Calculated properties

At the DFT-PBEsol level, monoclinic ordered In0.5Al0.5S0.5Te0.5 in Pm, no. 6 (biaxial ε∥ = -0.5%, (001) plane) shows an E(ε) − E(0) of 0.196 meV/atom and an average in-plane stress (σxx + σyy)/2 (tensile > 0) of -0.243 GPa.
According to PBEsol+SOC, rhombohedral RuLaSr2O6 in R-3, no. 148 (remark: not the ground state) has a calculated electronic band gap of 0.23 eV.